DFT results

With r2SCAN, we obtain for KAmHfZrO6 in Cm, No. 8 a magnitude of CQ(Hf) of 869 MHz, a highest ν_NQR(Hf) of 182 MHz, a principal component of the electric field gradient at the zirconium site of -5.48 ×10²¹ V/m², a zirconium electric field gradient (EFG) asymmetry parameter of 0.68, a magnitude of CQ(Zr) of 23.3 MHz and a highest ν_NQR(Zr) of 6.51 MHz. With r2SCAN, we obtain for nickel ruthenium silicide (NiRuSi) in Pnma, No. 62 a magnitude of CQ(Ru) of 40.6 MHz, a highest ν_NQR(Ru) of 11.2 MHz, a principal component of the electric field gradient at the silicon site of -0.96 ×10²¹ V/m² and a silicon electric field gradient (EFG) asymmetry parameter of 0.93. With r2SCAN, we obtain for TiVAl2 intermetallic in P4/mmm, No. 123 a magnitude of CQ(V) of 2.40 MHz, a highest ν_NQR(V) of 0.515 MHz, a principal component of the electric field gradient at the aluminum site of -2.12 ×10²¹ V/m², an aluminum electric field gradient (EFG) asymmetry parameter of 0.27, a magnitude of CQ(Al) of 7.50 MHz and a highest ν_NQR(Al) of 2.22 MHz. With r²SCAN+U, we obtain for CrGeWO6 in P42nm, No. 102 a magnitude of CQ(Ge) of 12.5 MHz, a highest ν_NQR(Ge) of 2.04 MHz, a principal component of the electric field gradient at the tungsten site of -19.1 ×10²¹ V/m² and a tungsten electric field gradient (EFG) asymmetry parameter of 0.96. With r2SCAN, we obtain for PdCu5Ga2 in Pbam a magnitude of CQ(Ga) of 8.59 MHz and a highest ν_NQR(Ga) of 4.41 MHz. With r²SCAN+rVV10, we obtain for rubidium lithium calcium iodide (Rb2LiCaI5) in Cmc21, No. 36 a magnitude of CQ(Ca) of 1.34 MHz and a highest ν_NQR(Ca) of 0.276 MHz. Calculations on LuThPt2 intermetallic in Amm2, No. 38 with r2SCAN yield a magnitude of CQ(Th) of 388 MHz and a highest ν_NQR(Th) of 116 MHz. With r2SCAN, we obtain for Sc2ZrN3 in Immm a magnitude of CQ(Zr) of 1.87 MHz and a highest ν_NQR(Zr) of 0.518 MHz.